Computed values

Calculations on Rh(CF3C(O)CC(CF3)O) adsorbed on Rh(100) with rev-vdW-DF2 (remark: this method missed its lab check; a bond is so stretched that an adsorbate may be little more than its pieces; a ligand is bound by another atom than usual) yield a ΔEf (vs. Rh(s), H₂O(g), CH₄(g), HF(g), H₂(g)) of 9.14 eV.
Calculations on an O atom (neighbours Ga at 1.88 Å (which has 5 O), In at 2.06 Å (6 O), In at 2.17 Å (6 O); 3.12 Å from the defect) at an O vacancy (charge 0; the missing O was bonded to 3 Ga; nearest metals Ga at 1.5 Å, Ga at 1.5 Å, Ga at 2.4 Å, Ga at 3.0 Å and Ga at 3.0 Å) in amorphous InGaO_x (In/Ga = 1/2) with DFT-r2SCAN (remark: such values missed their lab check; a learned potential made the glass) yield an electric quadrupole coupling constant C_Q of the O-17 nucleus of 3.41 MHz and an electric field gradient asymmetry parameter of 0.40.
With DFT-r2SCAN, we obtain for titanium disilicide (TiSi₂) in #180 (C40 structure, in shear on (11-21) along [-12-1-3], other stresses relaxed) a relative change in shear-plane spacing at 1.4% shear strain of -0.1 %, a relative change in shear-plane spacing at 3.5% shear strain of -0.2 %, a relative change in shear-plane spacing at 7% shear strain of -0.4 %, a relative change in shear-plane spacing at 10.5% shear strain of -0.5 %, a relative change in shear-plane spacing at 14% shear strain of -0.7 % and a relative change in shear-plane spacing at 17.5% shear strain of -1.0 %.
Calculations on a single chromium adatom at the B-type step edge, with its triangular microfacet, on gold (111) with transition-state theory on PBEsol with r2SCAN+rVV10's prefactor (remark: the same calculation in r2SCAN+rVV10 missed its lab check on barriers) yield a downhill hop rate across the step edge, per path, 25 °C of 99000 s⁻¹, a downhill hop rate across the step edge, per path, 100 °C of 3e+06 s⁻¹, a downhill hop rate across the step edge, per path, 250 °C of 1.5e+08 s⁻¹ and a downhill hop rate across the step edge, per path, 400 °C of 1.3e+09 s⁻¹.